DFT results

At the DFT-r2SCAN level, a Zn atom (neighbours O at 1.92, 2.13 and 2.14 Å; H at 1.64 Å; nearest metal In at 2.95 Å; 1.64 Å from the defect) at an O vacancy holding one H (charge +1; as H on metal; the missing O was bonded to 1 In, 1 Ga and 2 Zn; nearest metals Zn at 1.8 Å, In at 2.2 Å, Zn at 2.3 Å, Zn at 3.0 Å and Ga at 3.1 Å) in InGaZnO4 quenched into the amorphous state at 3 K ps⁻¹ (remark: not checked against measurements; a learned potential made the glass; without the cell's charged background, about 0.2 eV higher per unit of positive charge; with the core hole its sign may differ) shows a Zn 1s BE shift (initial state only) vs. mean Zn BE of the defect-free film of 0.71 eV and an initial-state Zn 1s core-level binding energy shift relative to the same atom in the defect-free structure of 0.41 eV.

At the rev-vdW-DF2 level, CH2NC* dissociation to CH2* + CN* on CoSi2(111)-Si shows a nitrogen-carbon distance in the activated complex (bond being broken) of 2.11 Å, a rigid-slab imaginary frequency at the first-order saddle point, given as a positive number of 436 cm-1, a q_Bader(ads) at the TS of -1.40 e and a ΔZPE‡ (forward) of -0.09 eV.

At the HSE06 on r²SCAN geometries level, an O atom (bonded to 3 Ga; 2.88 Å from the defect) at interstitial H (charge -1; as H on metal; nearest metals In at 1.8 Å, Ga at 2.1 Å, In at 2.3 Å, Ga at 3.3 Å and In at 3.4 Å) in non-crystalline In-Ga oxide of metal composition In:Ga = 1:1 (remark: such values missed their lab check; a learned potential made the glass; usually not the lowest form at this charge) shows a ¹⁷O quadrupolar coupling constant C_Q of 5.37 MHz.

According to ωB97X-D3(BJ), gaseous Mg(OAc)2⁺ (doublet, rearranged, cation of: bis(acetato)magnesium) has a Mg-O distance (min.) of 1.912 Å.

At the a collision-limit estimate on ωB97M(2)//PBE0-D3(BJ) with Lindemann falloff level, the gas-phase reaction SiH2Br2 → SiHBr2 + H (remark: not checked against measurements) shows a log10 of the upper limit to the rate constant in s⁻¹ at 300 °C in 100 Pa of N2 of -19.4.

According to PW6B95-D3(BJ)//ωB97X-D3(BJ), the gas-phase proton-transfer reaction WOF4 + CH3OH → WO(CH3O)F3 + HF (remark: the same calculation in ωB97M-V missed its lab check on activation energies) has a 298 K activation enthalpy for the singlet channel measured from the separated-reactant asymptote of 0.0 kJ/mol.

According to HISS, one Cl atom replacing one O atom in amorphous In-Zn oxide (In:Zn atomic ratio 2:1) (averaged over sites, E_F = CBM, ½Cl2 and ½O2 references) (remark: a learned potential made the glass; not checked against measurements; the sites that gave a value needn't be typical; some sites trap no further electrons; some of its traps are shallow in r2SCAN, and may ionise in a larger cell) has a formation energy of the defect in the -1 charge state of 2.81 eV.

At the r²SCAN+rVV10 level, AlN(10-10), with one F on each top Al and one H on each top N, after adsorbing 6.5 HF per nm² (lateral cell area of 0.93 nm²) (remark: a rebuilt layer, which a real surface needn't reach; from a provisional projection) shows an initial mean ICOHP of intact N–Al backbonds, surface N later bonded to 1 added H of -5.67 eV and an avg. ICOHP (N–Al back bonds, intact), after modification, surface N bound to 1 added H of -5.48 eV.

According to DFT-HSE06, a vacancy of Si next to interstitial F in diamond cubic Si [Fd-3m] (in its lowest form at each charge) has a (+1/0) charge transition level above the VBM at -1.5% hydrostatic volume change of 0.339 eV and a charge transition level ε(+1/0) relative to the VBM at +2% biaxial strain in the (001) plane, most favorable defect orientation of 0.228 eV.

At the PBE0-D3(BJ)//ωB97X-D3(BJ) level, the gas-phase dissociative ionization e⁻ + GeMe3(StBu) → GeMe3 + StBu⁺ (rearranged) + 2 e⁻ (remark: not checked against measurements) shows a thermodynamic threshold (T = 0 K) of 9.62 eV.

At the HISS level, a self-trapped-hole peroxide center with net charge +2 in amorphous In-Ga mixed oxide ([In]:[Ga] = 1:2) (on atoms at most a few Å from an O site at the VB maximum, starting Ga–O bond distances 1.84/1.88/1.96 Å) (remark: a learned potential made the glass; not checked against measurements, and a related check on crystals missed; one site in one model) shows a (+2/0) transition level below the conduction band of 2.41 eV and a (+2/0) transition level above the valence band of 1.59 eV.

According to HSE06 on r²SCAN geometries, an H atom (neighbours In at 1.84 Å (which has 6 O), In at 1.97 Å (5 O), In at 2.18 Å (5 O); nearest O at 2.38 and 2.40 Å) at an O vacancy holding two H (charge 0; as two H on metals; the missing O was bonded to 4 In; nearest metals In at 2.0 Å, In at 2.2 Å, In at 2.3 Å, In at 2.6 Å and In at 3.7 Å) in amorphous In2O3 (remark: such values missed their lab check, which had only other elements; a learned potential made the glass) has a ²H quadrupolar coupling constant (C_Q) of 0.048 MHz and an electric field gradient asymmetry parameter of 0.86.

At the ωB97M-V//ωB97X-D3(BJ) level, gaseous BMe(OiPr)⁻ (anion of: isopropoxo(methyl)boron) shows a ground-state spin multiplicity (2S + 1) of 1.

At the r²SCAN-D4/SMD//B3LYP-D4 level, Sn–N bond scission by H3PO4(aq) in the Sn(OH)3-NHSn(OH)3 cluster model of an oxidized Sn nitride surface (explicit solvation by 3 further H2O, 1 mol dm⁻³ etchant, mechanism in which the metal first coordinates the new ligand) (remark: this method missed its lab check; includes the metal's uptake of water; the metal may hold too few waters; forms with a further bridge, which can be much lower, were left out) shows a Gibbs energy change ΔG for forming the prereaction complex from the separated reactants at 25 °C of -85.7 kJ/mol, a Gibbs free energy change at 25 °C from the separated reactants to transition state 1 (Sn-O bond-forming step) of -73.9 kJ/mol, a Gibbs energy with respect to the infinitely separated reactants of the intermediate with the bond intact and a new group other than water coordinated to the metal at 25 °C of -137.5 kJ/mol and a Gibbs free energy change from the separated reactants to the product complex at 25 °C of -107.0 kJ/mol.

According to optB88-vdW//r²SCAN+rVV10, the reaction Mo(CO)6 → Mo(CO)5* + CO* at a full inhibitor layer of methanethiol (bound by MeSH → CH3S* + ½ H2; 8.1 per nm²) on pristine W(110) (lateral cell area: 1.48 nm²) (remark: not checked against measurements; a higher saddle may lie on the way; other bonds change too; the inhibitors move aside, over an unknown barrier; the top may be a constrained point on the way into the layer) has a ΔE‡ relative to the separated reactants of 2.74 eV and a transition-state destabilization by the inhibitor (positive if raised), inhibited minus uninhibited surface at their respective best sites of 7.24 eV.

At the B2GP-PLYP-D3(BJ)//ωB97X-D3(BJ) level, the gas-phase dissociative electron attachment e⁻ + SnMe3(dmae) → SnMe2(dmae)⁻ (rearranged) + CH3 (dmae: 2-dimethylaminoethoxo) (remark: not checked against measurements) shows a thermodynamic threshold (T = 0 K) of 0.99 eV.

At the r²SCAN with HSE06 band edges level, phosphorus at the oxygen position in MgO (chemical potentials referenced to the elemental phases) (remark: not checked against measurements) shows a formation energy for E_F in the middle of the band gap of 10.37 eV and a thermodynamically stable charge state at E_F = E_VBM + E_g/2 of 0.00 e.

At the LC-ωPBE-D3(BJ)/SMD//B3LYP-D4 level, Si-F scission by OH⁻ (aq., Si(SiH3)3-F cluster for post-halogen-etch Si) (no further explicit waters, etchant at 1 mol/L, associative path) (remark: this method missed its lab check; the change with temperature is unreliable; with so few waters the separated reactants lie too high, so the etchant seems too reactive) shows a per-bond log10 TST rate (rate in s⁻¹) for 1 M etchant at T = 80 °C of 8.5.

At the HSE06-D3(BJ)//r²SCAN+rVV10 level, the reaction As (adatom) + P (top layer) → As (top layer) + P (adatom) (an adatom's exchange into the top layer) on clean InP(110) (1.47 nm² cell) (remark: not checked against measurements) shows an E_rxn of 0.33 eV and a reaction energy for forming the product at the most favorable site found of -0.02 eV.

At the r²SCAN + SOC level, Mg2Ru5B4 [Pbam] (r2SCAN structure, axes c < a < b) shows a G/A (ballistic) across (111) of 0.523 ×10¹⁵ S/m².

At the DFT-r2SCAN level, substitutional gold in α-Ti [P63/mmc] (remark: the same calculation in PBEsol missed its lab check) shows a lowest principal value of the force dipole tensor (positive when it dilates the crystal) of -2.0 eV, a P_2, elastic dipole tensor eigenvalue with P_1 ≤ P_2 ≤ P_3 (positive for expansion) of -2.0 eV and a largest eigenvalue of the defect force-dipole tensor (positive when the defect expands the lattice) of 0.1 eV.

At the optB88-vdW//rev-vdW-DF2 level, CH3OH/Mo5Si3(110) (Si-terminated) (remark: the same calculation in rev-vdW-DF2 missed its lab check) shows an adsorption energy E_ads (negative = bound) of -0.67 eV and a formation energy referenced to gas-phase CH4, H2O and H2 of 0.48 eV.

According to DFT-r2SCAN, interstitial C in YAG (Y3Al5O12) [Ia-3d] has a Bader charge of the C atom in charge state +4 of 2.34 e, a Bader charge of the C atom in charge state +2 of 1.11 e, a Bader charge of the C atom in charge state +1 of 0.37 e, a Bader charge of the C atom in charge state -1 of -0.98 e and a Bader charge of the C atom in charge state -2 of -1.53 e.

At the DFT-r2SCAN level, an oxygen vacancy in ordered Hf0.5Zr0.5O2 [Pc] (polar orthorhombic phase, alternating Hf/Zr (001) layers, charge state +2, O site coordinated by 2 Hf (2.04–2.14 Å) and 1 Zr (2.17 Å)) (remark: such values missed their lab check) shows an initial-state O 1s core-level binding energy shift relative to the pristine crystal for an atom 2.8 Å from the defect center (higher value of 2 inequivalent site types at that distance) of 0.34 eV, an O 1s ΔBE (initial state, defective minus perfect crystal, 2-atom average at 3.0 Å from the defect center) of 0.28 eV, a defect-induced change in the 1s binding energy of one oxygen atom 3.1 Å from the center of the defect (initial-state model, relative to the perfect crystal) of 0.28 eV, a defect-induced change in the 1s binding energy of one oxygen atom 3.4 Å from the center of the defect (initial-state model, relative to the perfect crystal) of 0.29 eV, an O 1s BE(defective) − BE(pristine), initial state only, 2-atom mean for the lower-valued of 2 kinds of site at 4.3 Å from the defect centre of 0.50 eV and an initial-state O 1s core-level binding energy shift relative to the pristine crystal for an atom 4.3 Å from the defect center (higher value of 2 inequivalent site types at that distance) of 0.64 eV.